DFT results

Mg<sub>6</sub>Ga<sub>5</sub>Al (Immm) | PBEsol | ΔE<sub>f</sub>: -0.1 eV/atom
MoGaO<sub>4</sub> (I4<sub>1</sub>/a) | PBEsol | ΔE<sub>f</sub>: -1.9 eV/atom
Bi<sub>2</sub>Ge<sub>2</sub>O<sub>7</sub> (C2/m) | PBEsol | ΔE<sub>f</sub>: -1.5 eV/atom
Au4LiPd2 (Immm) | PBEsol | ΔE<sub>f</sub>: -0.2 eV/atom
AuGaSe<sub>2</sub> (P4<sub>2</sub>/m) | HSE06 | ΔE<sub>f</sub>: -0.5 eV/atom
La<sub>4</sub>Pd<sub>3</sub>PtGe<sub>4</sub>N<sub>4</sub> (I-42m) | PET-OMat-S (machine-learned potential) | ΔE<sub>f</sub>: -1.0 eV/atom
TaPtSi (Pnma) | r²SCAN | ΔE<sub>f</sub>: -0.8 eV/atom
Ta12OsRu3 (I4/mmm) | PET-OMat-S (machine-learned potential) | ΔE<sub>f</sub>: -0.3 eV/atom
Rb2GeClIBr2 (Immm) | rSCAN (remark: doubtful: it includes the strain energy of another functional's geometry) | ΔE<sub>f</sub>: -1.4 eV/atom
Ti5Sb3 (I4/mcm) | r²SCAN | ΔE<sub>f</sub>: -0.5 eV/atom
V<sub>3</sub>SiC (Pnma) | PBEsol | ΔE<sub>f</sub>: -0.7 eV/atom
Ta<sub>2</sub>Nb<sub>4</sub>VN<sub>7</sub> (P-6m2) | HSE06 | ΔE<sub>f</sub>: -1.3 eV/atom
Fe<sub>3</sub>Al<sub>4</sub> (C2/m) | rMS-RPBEl (remark: doubtful: it includes the strain energy of another functional's geometry) | ΔE<sub>f</sub>: -0.3 eV/atom
Ta<sub>7</sub>VCr<sub>2</sub>Rh<sub>2</sub> (Cm) | HSE06 | ΔE<sub>f</sub>: -0.1 eV/atom
IrAgGe<sub>2</sub> (Pmn2<sub>1</sub>) | PBEsol | ΔE<sub>f</sub>: -0.1 eV/atom
ZrHf2Ta2Co (I-4m2) | GAM (remark: doubtful: it includes the strain energy of another functional's geometry) | ΔE<sub>f</sub>: 0.1 eV/atom
La<sub>4</sub>AgAu<sub>3</sub>Si<sub>4</sub> (Imm2) | PBEsol | ΔE<sub>f</sub>: -0.8 eV/atom
Na5InO4 (Pmmn) | MACE-MPA-0+D3(BJ) (machine-learned potential) | ΔE<sub>f</sub>: -1.6 eV/atom
Nb<sub>4</sub>TeSe<sub>3</sub>S<sub>4</sub> (Pm) | r²SCAN+D3(BJ) (remark: doubtful: it includes the strain energy of another functional's geometry) | ΔE<sub>f</sub>: -1.1 eV/atom
Cu2HgSiSe2Te2 (Fmm2) | r²SCAN+D3(BJ) (remark: doubtful: it includes the strain energy of another functional's geometry) | ΔE<sub>f</sub>: -0.2 eV/atom
PdAuCu<sub>4</sub>Al<sub>6</sub> (I4/mmm) | LDA (remark: doubtful: it includes the strain energy of another functional's geometry) | ΔE<sub>f</sub>: -0.3 eV/atom
Ti<sub>2</sub>ZnAl (P4/mmm) | PET-OMat-S (machine-learned potential) | ΔE<sub>f</sub>: -0.3 eV/atom
TiTa<sub>2</sub>NbMo<sub>4</sub> (R-3m) | r²SCAN | ΔE<sub>f</sub>: -0.1 eV/atom
PtN2 (Pa-3) | r²SCAN (remark: doubtful: it includes the strain energy of another functional's geometry) | ΔE<sub>f</sub>: 0.4 eV/atom
MnFe<sub>8</sub> (I4/mmm) | PBEsol | ΔE<sub>f</sub>: 0.0 eV/atom
LaNi<sub>2</sub>SnP (P4/nmm) | MS-B86bl (remark: doubtful: it includes the strain energy of another functional's geometry) | ΔE<sub>f</sub>: -0.8 eV/atom
SrHfO<sub>3</sub> (Cmcm) | r²SCAN | ΔE<sub>f</sub>: -3.5 eV/atom; vs lab value: SrHfO3 (monoclinic): formation enthalpy = -1783.6 kJ/mol (298 K)
CrMo<sub>3</sub>Fe<sub>2</sub> (Amm2) | SCAN+rVV10 (remark: doubtful: it includes the strain energy of another functional's geometry) | ΔE<sub>f</sub>: 0.1 eV/atom
GeSi<sub>5</sub> (P2<sub>1</sub>/m) | HSE06 | ΔE<sub>f</sub>: 0.0 eV/atom
HfNi3Zn2 (P-3m1) | PET-OMat-S (machine-learned potential) | ΔE<sub>f</sub>: -0.4 eV/atom
CsZnInCl<sub>6</sub> (P312) | PET-OMat-S (machine-learned potential) | ΔE<sub>f</sub>: -1.5 eV/atom
ScPdIn<sub>2</sub> (Cmcm) | LDA (remark: doubtful: it includes the strain energy of another functional's geometry) | ΔE<sub>f</sub>: -0.6 eV/atom